First-principles data

Formula, System, Functional, Remark, Mean bond distance of the stretching bonds [Å], Cartesian IFC between the bonded atoms in the bond direction [eV/Å²], Weight of the assigned motion in the band [%]
"SiO2(101) (α-cristobalite, 4.9 single silanols/nm²)", "band of the Si-O stretch of O bonded to Hf and Si (mixed with the Hf-O stretch of O bonded to Hf and Si; one mode per cell) at the reacting site after the step O-HfCl3* + MeOH → O-HfCl2(OMe)* + HCl (earlier: HfCl4 binds at O-H and loses Cl as HCl), supercell cross-section 1.6 nm²", r2SCAN+rVV10, the product may have lower forms, 1.611, 25.1, 41